Relaxed structures from a DFT study of interstitial C near the interface of SiO2 on 4H-SiC(1-100)

They can include metastable forms and reference structures, such as a clean host or a free molecule. Learned potentials proposed many of the starting structures, and made any amorphous part.

A periodic cell (C81H4O69Si112, charge -3, net moment 1 μB), relaxed in r2SCAN:
266
Lattice="12.3112 0 0 0 10.0772 0 -0.1149 0.7693 25.09" pbc="T T T"
Si 7.631 5.17 0.205
Si 4.53 5.267 0.185
C 7.772 7.059 0.217
C 1.503 7.179 0.244
C 4.62 7.186 0.158
H 3.038 10.03 0.181
Si 1.478 5.288 0.339
Si 10.747 5.129 0.361
C 10.758 7.025 0.38
C 6.071 4.569 1.044
Si 3.026 2.782 1.142
C 9.154 4.535 1.13
Si 3.072 7.759 1.144
Si 6.182 7.765 1.067
Si 12.287 2.647 1.177
Si 6.091 2.692 1.151
Si 9.186 2.698 1.25
C 12.298 4.528 1.181
C 3.036 4.67 1.184
Si 9.225 7.749 1.209
Si 12.292 7.754 1.2
C 3.047 9.629 1.203
C 9.196 9.647 1.189
C 12.236 9.631 1.202
C 6.171 9.65 1.167
Si 4.595 0.202 2.039
C 1.522 2.086 2.047
C 4.547 2.099 2.018
Si 1.501 0.193 2.058
Si 7.665 0.19 2.106
Si 10.726 0.181 2.115
C 7.626 2.087 2.084
C 10.739 2.075 2.091
Si 6.134 5.226 2.866
Si 9.175 5.211 2.916
C -0.004 7.099 2.948
C 3.074 7.135 2.92
C 6.168 7.12 2.853
Si -0.014 5.203 2.959
Si 3.051 5.251 2.952
C 9.23 7.104 2.952
Si 1.511 2.711 3.844
Si 4.565 2.712 3.818
C 1.521 4.596 3.846
C 4.597 4.603 3.807
C 7.647 4.593 3.805
C 10.734 4.593 3.826
Si 1.533 7.746 3.834
Si 7.682 7.734 3.814
Si 10.767 7.732 3.845
Si 4.62 7.757 3.791
C 1.507 9.633 3.829
C 4.599 9.641 3.811
Si 7.646 2.712 3.857
Si 10.734 2.707 3.856
C 7.674 9.623 3.853
C 10.744 9.619 3.863
Si 3.056 0.185 4.71
Si 6.126 0.188 4.718
Si 9.209 0.184 4.743
Si 12.284 0.185 4.733
C 3.038 2.079 4.715
C 6.099 2.078 4.706
C 9.191 2.077 4.728
C 12.272 2.082 4.725
Si 1.517 5.213 5.628
Si 4.602 5.227 5.594
Si 7.669 5.212 5.592
Si 10.753 5.225 5.612
C 1.534 7.113 5.611
C 4.619 7.121 5.573
C 7.689 7.111 5.588
C 10.769 7.114 5.613
Si 3.034 2.71 6.484
Si 6.121 2.709 6.474
Si 9.196 2.711 6.495
Si 12.278 2.711 6.499
C -0.031 4.595 6.513
C 3.067 4.597 6.506
C 6.13 4.591 6.476
C 9.216 4.596 6.492
Si -0.01 7.742 6.507
Si 3.079 7.742 6.485
Si 6.154 7.745 6.475
Si 9.225 7.744 6.492
C -0.018 9.63 6.506
C 3.058 9.63 6.487
C 6.14 9.632 6.487
C 9.22 9.631 6.509
C 4.58 2.081 7.349
C 1.495 2.08 7.38
C 7.656 2.079 7.369
C 10.738 2.089 7.399
Si 1.518 10.264 7.387
Si 4.596 10.263 7.365
Si 7.679 10.263 7.38
Si 10.756 10.268 7.4
Si 6.133 5.226 8.24
C 6.166 7.117 8.247
Si -0.034 5.226 8.292
Si 3.075 5.227 8.29
Si 9.231 5.232 8.267
C -0.013 7.118 8.294
C 3.084 7.121 8.275
C 9.231 7.121 8.269
Si 4.588 2.706 9.109
Si 7.663 2.708 9.133
C 7.672 4.597 9.108
Si 4.642 7.738 9.145
C 4.612 9.621 9.133
Si 1.492 2.698 9.153
Si 10.751 2.713 9.185
C 1.509 4.59 9.167
C 4.624 4.593 9.182
C 10.742 4.603 9.224
Si 1.535 7.747 9.163
Si 10.751 7.749 9.183
Si 7.695 7.752 9.152
C 1.519 9.631 9.168
C 7.694 9.634 9.156
C 10.768 9.635 9.179
C 3.053 2.057 9.957
C 6.113 2.071 9.974
C 9.195 2.08 10.029
Si 3.075 10.24 10.024
Si 6.143 10.266 10.007
C -0.031 2.095 10.092
Si -0.013 10.271 10.085
Si 9.229 10.275 10.05
Si 1.511 5.232 10.935
Si 7.669 5.237 10.853
C 1.542 7.127 10.946
C 4.688 7.116 10.934
C 7.703 7.135 10.944
Si 4.662 5.218 10.99
Si 10.741 5.25 11.03
C 10.732 7.143 10.993
Si 3.024 2.709 11.682
Si 6.069 2.681 11.722
Si 9.222 2.685 11.799
C 3.059 4.602 11.769
C 9.14 4.563 11.79
Si 3.136 7.705 11.788
Si -0.013 7.757 11.813
Si 6.194 7.805 11.835
C 3.1 9.576 11.804
C 6.155 9.675 11.78
C 9.241 9.692 11.845
Si -0.004 2.733 11.901
C -0.023 4.639 11.941
C 6.23 4.558 11.871
Si 9.202 7.816 11.871
C -0.01 9.612 11.882
C 1.568 2.025 12.632
C 4.54 2.101 12.616
C 7.615 2.117 12.633
C 10.744 2.081 12.711
Si 1.577 10.235 12.667
Si 4.604 10.297 12.673
Si 7.666 10.331 12.671
Si 10.785 10.29 12.788
O 8.718 4.943 13.169
O 3.331 6.94 13.245
O 12.244 7.094 13.317
Si 7.172 4.444 13.527
Si 3.041 5.339 13.473
O 6.417 7.494 13.474
O 9.009 7.564 13.515
Si 0.117 5.495 13.621
H 10.724 2.475 13.735
O 7.332 2.834 13.896
C 1.989 2.449 14.041
H 4.648 9.824 14.076
Si 3.805 2.791 14.175
O 1.606 5.3 14.208
O 1.719 9.639 14.181
O 7.644 9.726 14.198
Si 7.691 8.098 14.332
O 4.083 4.455 14.369
O 10.852 9.825 14.373
O 11.415 5.113 14.827
O 6.682 5.105 14.89
O 1.118 2.618 14.952
O 4.437 2.151 15.521
Si 1.796 9.005 15.644
O 2.836 7.749 15.759
O 7.694 7.826 15.936
Si 11.231 9.43 15.896
O 0.278 8.537 16.004
Si 11.4 4.692 16.38
Si 6.169 5.179 16.41
O 11.011 3.131 16.535
O 5.149 6.442 16.488
O 9.999 8.694 16.622
O 2.344 10.13 16.701
O 11.542 0.631 16.816
Si 4.033 7.538 16.837
Si 4.292 2.862 16.953
O 3.013 3.834 17.119
O 5.546 3.854 17.105
O 0.515 4.929 17.15
O 10.223 5.509 17.134
O 4.669 9.036 17.115
O 7.517 5.294 17.25
Si 8.546 8.367 17.24
Si 11.728 2.047 17.488
Si 3.622 10.17 17.703
O 0.948 2.424 17.845
Si 1.584 3.911 17.84
O 4.231 1.576 17.957
Si 8.876 5.563 18.023
O 7.808 9.653 17.966
O 3.29 7.106 18.222
O 8.717 7.171 18.362
O 11.014 2.114 18.942
O 8.946 4.389 19.166
O 3.177 9.607 19.166
O 1.873 4.364 19.376
Si 3.353 8.035 19.548
Si 8.049 10.218 19.502
O 9.618 9.803 19.632
O 7.921 1.804 19.781
O 4.84 7.821 20.134
Si 8.593 3.269 20.322
O 11.728 8.177 20.34
Si 11.298 2.167 20.531
O 2.113 7.619 20.471
O 7.038 9.336 20.477
Si 10.701 9.384 20.756
Si 1.237 4.353 20.858
O 0.222 3.098 20.982
O 0.412 5.749 21.045
O 11.561 0.654 21.063
O 9.93 2.805 21.118
Si 0.638 7.356 21.072
Si 6.127 8.088 21.073
O 6.938 6.686 21.224
O 7.791 4.193 21.424
O 9.707 8.971 21.946
O 2.441 4.149 21.953
Si 7.8 5.66 22.167
O 9.245 6.434 22.329
O 5.492 8.349 22.525
O 0.639 7.906 22.573
Si 9.389 7.891 23.079
O 2.945 8.97 23.12
Si 2.732 4.514 23.51
Si 4.484 8.926 23.633
O 4.08 5.432 23.745
O 7.299 5.48 23.703
Si 1.417 8.791 23.668
O 0.765 10.301 23.69
O 4.974 10.495 23.737
O 7.648 0.903 23.862
O 10.492 0.866 23.896
O 1.442 5.423 23.913
O 8.011 8.257 23.891
H 10.681 5.506 24.031
O 10.672 8.113 24.047
Si 11.98 1.029 24.585
Si 6.176 1.113 24.574
Si 9.069 1.2 24.623
O 2.852 3.26 24.572
O -0.096 2.648 24.779
O 5.957 2.721 24.756
O 9.076 2.821 24.833

A periodic cell (C81H4O69Si112, charge +1, net moment 1 μB), relaxed in r2SCAN:
266
Lattice="12.3112 0 0 0 10.0772 0 -0.1149 0.7693 25.09" pbc="T T T"
Si 7.612 5.17 0.189
Si 4.517 5.281 0.178
C 7.75 7.075 0.206
C 1.476 7.181 0.242
C 4.591 7.194 0.16
H 3.017 10.031 0.179
Si 1.466 5.291 0.312
Si 10.736 5.145 0.353
C 10.73 7.037 0.38
Si 6.081 2.696 1.14
Si 3.013 2.784 1.127
C 9.14 4.543 1.135
C 6.063 4.58 1.057
Si 3.04 7.764 1.131
Si 6.149 7.776 1.053
Si 9.17 2.699 1.23
Si 12.281 2.651 1.159
C 12.287 4.537 1.177
C 3.021 4.678 1.189
Si 9.2 7.762 1.201
Si 12.269 7.761 1.187
C 3.026 9.632 1.203
C 12.22 9.639 1.197
C 6.151 9.659 1.163
C 9.177 9.656 1.184
Si 1.482 0.196 2.044
Si 4.577 0.206 2.022
C 1.512 2.089 2.038
C 4.536 2.104 2.011
Si 7.648 0.193 2.091
Si 10.709 0.188 2.097
C 7.616 2.089 2.074
C 10.73 2.083 2.077
Si 6.094 5.22 2.875
Si 9.165 5.214 2.917
Si 12.267 5.202 2.948
Si 3.028 5.253 2.949
C 3.036 7.141 2.924
C 6.133 7.12 2.857
C 12.27 7.103 2.949
C 9.192 7.111 2.954
Si 1.493 2.708 3.82
Si 4.551 2.712 3.8
Si 7.631 2.708 3.83
Si 10.726 2.705 3.836
C 1.493 4.598 3.848
C 4.568 4.603 3.809
C 7.627 4.596 3.806
C 10.713 4.593 3.822
Si 1.495 7.749 3.826
Si 7.647 7.738 3.812
Si 10.732 7.734 3.838
Si 4.586 7.755 3.781
C 1.48 9.637 3.829
C 4.576 9.643 3.809
C 7.649 9.627 3.852
C 10.719 9.623 3.86
Si 3.027 0.186 4.699
Si 6.103 0.189 4.708
Si 9.185 0.183 4.732
Si 12.261 0.186 4.728
C 3.024 2.082 4.706
C 6.089 2.083 4.701
C 9.181 2.081 4.716
C 12.263 2.084 4.726
Si 1.483 5.228 5.617
Si 4.567 5.23 5.58
Si 7.639 5.228 5.584
Si 10.72 5.227 5.597
C 1.489 7.122 5.616
C 4.578 7.126 5.576
C 7.648 7.12 5.596
C 10.729 7.117 5.617
Si 3.013 2.707 6.472
Si 6.093 2.706 6.465
Si 9.186 2.708 6.479
Si 12.253 2.707 6.499
C 3.029 4.597 6.497
C 6.098 4.593 6.468
C 9.185 4.597 6.485
C 12.247 4.597 6.513
Si 3.037 7.744 6.48
Si 6.112 7.748 6.471
Si 9.19 7.744 6.49
Si 12.26 7.744 6.509
C 3.022 9.631 6.485
C 6.106 9.636 6.488
C 9.191 9.631 6.509
C 12.257 9.632 6.511
C 4.548 2.079 7.346
C 7.645 2.08 7.345
C 1.479 2.08 7.381
C 10.711 2.089 7.406
Si 1.484 10.262 7.383
Si 4.56 10.261 7.355
Si 7.65 10.264 7.366
Si 10.723 10.265 7.402
Si 6.1 5.228 8.225
C 6.123 7.12 8.249
Si 3.027 5.225 8.274
Si 9.194 5.233 8.258
Si 12.242 5.225 8.294
C 3.041 7.119 8.273
C 9.195 7.123 8.277
C 12.254 7.119 8.306
Si 4.534 2.705 9.095
Si 7.648 2.71 9.095
C 7.639 4.597 9.093
Si 4.597 7.739 9.137
Si 7.658 7.751 9.145
C 4.565 9.623 9.131
C 7.658 9.634 9.148
Si 1.463 2.696 9.15
Si 10.704 2.715 9.186
C 1.474 4.586 9.164
C 4.583 4.593 9.161
C 10.7 4.607 9.233
Si 1.499 7.742 9.163
Si 10.713 7.747 9.199
C 1.479 9.629 9.172
C 10.724 9.635 9.193
C 6.091 2.064 9.904
C 3.006 2.057 10.021
Si 3.031 10.233 10.028
Si 6.106 10.253 9.984
C 9.141 2.081 10.063
C 12.24 2.088 10.076
Si 9.185 10.274 10.06
Si 12.259 10.261 10.089
Si 7.648 5.253 10.819
Si 1.48 5.227 10.927
Si 4.619 5.233 10.942
C 1.517 7.119 10.946
C 4.646 7.119 10.927
C 7.674 7.139 10.938
Si 10.713 5.261 11.046
C 10.701 7.152 11.029
Si 6.06 2.696 11.589
Si 3.003 2.705 11.763
Si 9.158 2.7 11.843
Si 12.223 2.735 11.849
C 3.042 4.576 11.761
C 6.19 4.58 11.816
C 9.096 4.559 11.792
Si -0.025 7.74 11.843
Si 3.102 7.688 11.796
Si 6.162 7.792 11.826
C 3.057 9.571 11.814
C 6.119 9.662 11.761
C -0.041 4.626 11.934
Si 9.159 7.822 11.892
C -0.042 9.613 11.904
C 9.184 9.71 11.864
C 4.566 2.067 12.544
C 1.475 2.029 12.684
C 7.471 2.129 12.664
C 10.691 2.085 12.717
Si 1.544 10.188 12.712
Si 4.585 10.251 12.653
Si 7.598 10.314 12.696
Si 10.738 10.287 12.811
O 8.668 4.849 13.196
O 3.322 6.901 13.245
O 0.025 7.046 13.332
Si 7.077 4.603 13.49
Si 3.096 5.296 13.45
O 6.377 7.475 13.46
O 8.95 7.543 13.522
Si 0.168 5.442 13.644
H 10.699 2.495 13.737
O 6.824 2.917 13.92
C 1.229 2.529 14.04
Si 4.883 2.881 14.092
H 4.625 9.84 14.071
O 4.265 4.4 14.217
O 1.679 5.142 14.207
O 1.719 9.659 14.225
O 7.568 9.711 14.209
Si 7.639 8.078 14.364
O 10.811 9.835 14.382
O 11.457 5.083 14.834
O 6.693 5.21 14.899
O 1.626 2.264 15.123
O 4.493 2.12 15.422
Si 1.743 8.962 15.684
O 2.784 7.709 15.753
Si 11.19 9.419 15.915
O 7.647 7.815 15.957
O 0.215 8.491 15.965
Si 11.387 4.683 16.404
Si 6.154 5.232 16.44
O 11.062 3.1 16.487
O 5.094 6.447 16.48
O 9.94 8.711 16.614
O 11.571 0.623 16.799
O 2.262 10.066 16.761
Si 4.242 2.86 16.875
Si 3.982 7.545 16.85
O 2.973 3.837 17.019
O 5.512 3.842 16.959
O 10.173 5.471 17.108
O 4.621 9.045 17.071
O 0.504 4.928 17.159
O 7.475 5.286 17.299
Si 8.506 8.368 17.273
Si 11.729 2.032 17.508
Si 3.579 10.154 17.714
O 0.952 2.426 17.834
Si 1.586 3.917 17.849
O 4.166 1.582 17.858
O 7.763 9.648 17.985
Si 8.858 5.551 18.052
O 3.256 7.132 18.238
O 8.71 7.16 18.369
O 11.001 2.113 18.938
O 8.941 4.378 19.18
O 3.215 9.626 19.198
O 1.921 4.357 19.366
Si 8.03 10.216 19.524
Si 3.349 8.046 19.581
O 9.601 9.791 19.621
O 7.914 1.801 19.799
O 4.835 7.798 20.147
Si 8.591 3.257 20.343
O 11.702 8.162 20.341
Si 11.3 2.162 20.533
O 2.098 7.651 20.491
O 7.027 9.332 20.499
Si 10.685 9.379 20.748
Si 1.253 4.345 20.845
O 0.238 3.089 20.948
O 0.426 5.739 21.02
O 11.553 0.645 21.054
O 9.937 2.803 21.127
Si 0.62 7.35 21.067
Si 6.121 8.08 21.085
O 6.941 6.684 21.242
O 7.796 4.187 21.444
O 2.452 4.141 21.945
O 9.684 8.984 21.947
Si 7.804 5.655 22.169
O 9.243 6.434 22.358
O 5.484 8.34 22.543
O 0.603 7.883 22.58
Si 9.376 7.902 23.073
O 2.919 8.959 23.117
Si 2.738 4.505 23.494
Si 1.388 8.787 23.647
Si 4.457 8.929 23.618
O 7.304 5.473 23.715
O 0.75 10.3 23.688
O 4.943 10.496 23.743
O 4.085 5.418 23.761
O 7.627 0.902 23.862
O 10.476 0.872 23.893
O 1.448 5.416 23.904
O 7.995 8.249 23.906
H 10.677 5.494 24.034
O 10.649 8.135 24.055
Si 11.966 1.036 24.566
Si 6.151 1.121 24.556
Si 9.052 1.208 24.602
O 2.846 3.259 24.573
O -0.107 2.655 24.771
O 5.94 2.731 24.751
O 9.061 2.83 24.82

A periodic cell (C81H4O69Si112, charge -1, net moment 1 μB), relaxed in r2SCAN:
266
Lattice="12.3112 0 0 0 10.0772 0 -0.1149 0.7693 25.09" pbc="T T T"
Si 7.653 5.169 0.183
Si 4.56 5.28 0.174
C 7.792 7.073 0.209
C 1.522 7.186 0.24
C 4.637 7.194 0.159
H 3.068 10.029 0.174
Si 1.51 5.296 0.317
Si 10.78 5.144 0.351
C 10.774 7.037 0.374
C 6.106 4.577 1.05
Si 6.127 2.693 1.138
Si 3.059 2.783 1.121
C 9.182 4.541 1.126
Si 3.088 7.763 1.135
Si 6.194 7.773 1.06
Si 0.016 2.652 1.159
Si 9.215 2.697 1.227
C 0.02 4.538 1.174
C 3.066 4.678 1.183
Si 0.001 7.761 1.187
Si 9.245 7.758 1.204
C 3.075 9.631 1.198
C 12.265 9.64 1.193
C 6.199 9.657 1.16
C 9.223 9.653 1.18
Si 1.531 0.195 2.043
Si 4.624 0.204 2.025
C 1.561 2.087 2.025
C 4.582 2.102 2.002
Si 7.695 0.189 2.093
Si 10.755 0.186 2.099
C 7.662 2.086 2.067
C 10.775 2.081 2.069
Si 6.141 5.216 2.878
Si 9.21 5.209 2.919
C 0.005 7.101 2.943
C 3.085 7.137 2.918
C 6.179 7.115 2.854
Si 0.002 5.2 2.952
Si 3.077 5.249 2.95
C 9.238 7.106 2.95
Si 1.547 2.704 3.814
Si 4.6 2.707 3.8
Si 7.678 2.702 3.831
Si 10.774 2.7 3.835
C 1.542 4.594 3.839
C 4.616 4.598 3.805
C 7.673 4.591 3.801
C 10.758 4.588 3.816
Si 1.544 7.744 3.827
Si 7.693 7.733 3.817
Si 10.778 7.729 3.842
Si 4.633 7.75 3.787
C 1.532 9.632 3.818
C 4.625 9.639 3.802
C 7.696 9.621 3.845
C 10.767 9.618 3.852
Si 0.002 0.18 4.723
Si 3.078 0.181 4.701
Si 6.152 0.184 4.714
Si 9.232 0.177 4.736
C 0.008 2.077 4.702
C 3.074 2.078 4.697
C 6.136 2.078 4.693
C 9.228 2.074 4.704
Si 1.535 5.221 5.62
Si 4.617 5.222 5.589
Si 7.685 5.219 5.592
Si 10.765 5.218 5.603
C 1.54 7.115 5.604
C 4.626 7.119 5.57
C 7.693 7.112 5.589
C 10.775 7.109 5.609
Si 0.003 2.698 6.482
Si 3.071 2.7 6.476
Si 6.143 2.697 6.473
Si 9.235 2.696 6.481
C -0.013 4.588 6.498
C 3.08 4.591 6.493
C 6.146 4.586 6.47
C 9.23 4.586 6.481
Si -0.001 7.734 6.506
Si 3.086 7.737 6.484
Si 6.159 7.74 6.48
Si 9.234 7.735 6.495
C 0.002 9.622 6.493
C 3.075 9.624 6.475
C 6.155 9.627 6.481
C 9.238 9.622 6.499
C 4.599 2.074 7.345
C 7.69 2.072 7.335
C 1.536 2.072 7.367
C 10.784 2.074 7.354
Si 1.538 10.254 7.38
Si 4.612 10.257 7.365
Si 7.697 10.256 7.378
Si 10.779 10.253 7.391
Si 6.149 5.214 8.249
C 6.165 7.109 8.244
Si -0.023 5.214 8.293
Si 3.082 5.216 8.287
Si 9.23 5.215 8.273
C -0.007 7.106 8.285
C 3.088 7.111 8.264
C 9.234 7.108 8.264
Si 4.601 2.699 9.121
Si 7.698 2.689 9.112
Si 10.775 2.695 9.138
C 7.684 4.583 9.11
Si 4.643 7.731 9.148
C 4.618 9.617 9.124
C 7.704 9.621 9.143
Si 1.529 2.685 9.152
C 1.52 4.576 9.153
C 4.628 4.588 9.171
C 10.75 4.588 9.21
Si 1.544 7.732 9.156
Si 7.698 7.738 9.157
Si 10.756 7.725 9.186
C 1.536 9.62 9.156
C 10.783 9.611 9.161
C 6.133 2.072 9.929
C 9.254 2.058 9.947
C -0.004 2.072 10.048
C 3.063 2.058 10.023
Si 3.089 10.237 10.028
Si 6.158 10.269 10.007
Si 9.245 10.259 10.047
Si -0.004 10.244 10.068
Si 1.519 5.213 10.925
Si 7.669 5.218 10.877
C 1.548 7.109 10.93
C 4.678 7.104 10.926
C 7.699 7.117 10.93
Si 4.679 5.205 10.988
Si 10.725 5.212 11.045
C 10.737 7.103 10.988
Si 6.209 2.639 11.706
Si 9.19 2.612 11.747
Si -0.046 2.698 11.833
Si 3.082 2.708 11.793
C 9.124 4.5 11.81
C 3.066 4.584 11.766
Si -0.011 7.723 11.801
Si 3.136 7.698 11.781
Si 6.189 7.803 11.822
C 3.102 9.582 11.802
C 9.268 9.63 11.823
C 6.152 9.654 11.755
C 6.229 4.547 11.868
C -0.013 4.598 11.919
Si 9.199 7.779 11.87
C -0.004 9.583 11.868
C 7.694 2.006 12.451
C 10.742 2.041 12.645
C 4.617 2.088 12.601
Si 7.697 10.343 12.633
C 1.528 2.01 12.681
Si 1.568 10.171 12.669
Si 4.644 10.277 12.673
Si 10.772 10.256 12.773
O 8.693 4.715 13.219
O 3.294 6.939 13.24
O -0.027 7.056 13.303
O 6.371 7.51 13.445
Si 3.059 5.333 13.453
O 8.973 7.464 13.491
Si 7.091 4.443 13.611
Si 0.135 5.459 13.608
H 10.666 2.456 13.659
C 1.131 2.181 14.074
O 7.668 9.674 14.144
H 4.655 9.805 14.073
Si 4.812 2.955 14.189
O 1.627 5.205 14.181
O 1.751 9.652 14.194
O 4.168 4.491 14.277
Si 7.67 8.054 14.319
O 6.395 3.171 14.417
O 10.841 9.807 14.357
O 11.432 5.061 14.799
O 6.886 5.449 14.89
O 1.505 2.718 15.061
O 4.154 2.168 15.429
Si 1.77 8.998 15.664
O 2.813 7.756 15.761
O 7.691 7.852 15.938
Si 11.216 9.44 15.889
O 0.248 8.522 15.97
Si 6.176 5.277 16.349
Si 11.332 4.701 16.37
O 11.011 3.123 16.51
O 5.137 6.522 16.457
O 9.99 8.738 16.642
O 2.271 10.131 16.728
O 11.59 0.654 16.776
Si 4.026 7.601 16.835
Si 4.16 2.943 16.858
O 5.446 3.91 16.857
O 10.098 5.492 17.036
O 2.942 3.967 17.107
O 4.632 9.117 17.081
O 0.422 4.979 17.173
Si 8.531 8.392 17.239
O 7.391 5.283 17.385
Si 11.725 2.057 17.491
Si 3.581 10.233 17.692
O 0.939 2.482 17.824
O 4.137 1.67 17.882
Si 1.529 3.992 17.856
Si 8.816 5.575 18.023
O 7.793 9.673 17.973
O 3.302 7.174 18.229
O 8.71 7.186 18.353
O 11.021 2.111 18.945
O 8.976 4.41 19.17
O 3.198 9.676 19.176
O 1.837 4.423 19.385
Si 8.045 10.244 19.5
Si 3.354 8.1 19.555
O 9.615 9.826 19.634
O 7.922 1.829 19.778
O 4.828 7.867 20.172
Si 8.602 3.286 20.313
O 11.711 8.19 20.353
Si 11.302 2.18 20.537
O 2.1 7.675 20.463
O 7.045 9.364 20.491
Si 10.694 9.407 20.755
Si 1.227 4.378 20.872
O 0.222 3.116 20.993
O 11.563 0.668 21.075
O 9.932 2.817 21.12
O 0.416 5.776 21.082
Si 0.636 7.383 21.07
Si 6.139 8.113 21.075
O 6.956 6.711 21.226
O 7.802 4.212 21.423
O 2.458 4.158 21.942
O 9.697 9.003 21.955
Si 7.819 5.677 22.149
O 9.264 6.448 22.341
O 0.641 7.925 22.58
O 5.54 8.354 22.553
Si 9.403 7.908 23.071
O 2.969 8.966 23.116
Si 2.768 4.515 23.489
Si 4.505 8.934 23.624
O 7.333 5.49 23.701
Si 1.438 8.802 23.653
O 0.809 10.319 23.693
O 4.985 10.505 23.745
O 4.12 5.426 23.751
O 7.673 0.901 23.859
O 10.524 0.872 23.893
O 1.484 5.429 23.905
O 8.03 8.254 23.91
H 10.721 5.5 24.029
O 10.682 8.131 24.048
Si 12.012 1.042 24.568
Si 6.199 1.12 24.559
Si 9.098 1.205 24.603
O 2.887 3.266 24.561
O 5.989 2.731 24.745
O -0.065 2.662 24.765
O 9.106 2.828 24.814
